Computed values

Calculations on Ga2ZrO3 (P21/c) with r²SCAN yield a formation energy of -2.41 eV/atom.
With derived from diffusion Monte Carlo on cohesion (with LDA's fixed nodes) and from the RPA on formation and cohesion (on r2SCAN's orbitals), we obtain for beryllium difluoride (I-42d) a shortfall of the RPA's cohesive energy of 0.25 eV per atom.
With r²SCAN, we obtain for MgInO2 (Pnnm) a calculated band gap of 2.29 eV.
With r2SCAN+rVV10, we obtain for Re3SiAs6 (I4/mmm) a net magnetic moment of 0.00 μB/atom.